First-principles data

HSE06 hybrid DFT predicts that the (100) surface of Cd3SnSe4 in I-42m (12.5 Å film) has an electron affinity of 4.54 eV.
HSE06 hybrid DFT gives Hf substituting for Ac in Na2AcBiSe4 in P2/m (1 in 4) a theoretical widest gap near the Fermi level of 1.966 eV and a theoretical gap between filled and empty levels of 0.000 eV.
HSE06 hybrid DFT gives a two-dimensional crystal of monoclinic MnTiS₄ in P2/m (1 layer thick) an ionization potential of 6.01 eV.
r2SCAN meta-GGA predicts that ScPd6Ga2 in C2/m has a volume of 15.3 Å³/atom.
HSE06 hybrid DFT predicts that the (001) surface of FeAuZn in P4/nmm (9.5 Å film) (remark: doubtful: it includes the strain energy of another functional's geometry) has a surface energy of 0.97 J/m2.
GGA-PBEsol predicts that TaIrO4 in C2/m has a theoretical band gap of 1.07 eV.
HSE06 hybrid DFT gives the (11-20) surface of Sc4Pd2NiZn in R-3m (6.9 Å film) (remark: doubtful: it includes the strain energy of another functional's geometry) a surface energy of 1.27 J/m2.
HISS gives a neutral N vacancy (site 2 of 3) in Ta2Nb3C2N3 in P3m1 (40-atom cell) a density of states within about 0.4 eV of the Fermi level of 0.340 states/eV per atom.